Simulation summary

At the r2SCAN+rVV10 level, monoclinic Cl6 Pu1 Rb2 Tl1 (No. 14) shows a D_calc of 4.18 g cm⁻³.
According to DFT (r2SCAN), monoclinic Ba2 Nb1 O4 (No. 14) has a D_calc of 5.52 g cm⁻³.
At the r2SCAN+U level, trigonal Cs1 Fe1 O8 S2 (No. 164) shows a D_calc of 3.22 g cm⁻³.
At the r2SCAN+U level, Sr3YNi2O8 (Amm2) shows a D_calc of 5.71 g cm⁻³.
At the r2SCAN+rVV10 level, orthorhombic As2 P3 Sr8 (No. 65) shows a D_calc of 3.82 g cm⁻³.
At the DFT (r2SCAN) level, orthorhombic Ag1 Ga5 (No. 65) (remark: elastically unstable) shows a D_calc of 7.18 g cm⁻³.
At the DFT (r2SCAN) level, tetragonal Cu3 Ni1 Pt12 (No. 123) shows a D_calc of 18.7 g cm⁻³.
At the DFT (r2SCAN) level, tetragonal Au1 Rh1 Zn2 (No. 123) (remark: elastically unstable) shows a D_calc of 12.4 g cm⁻³.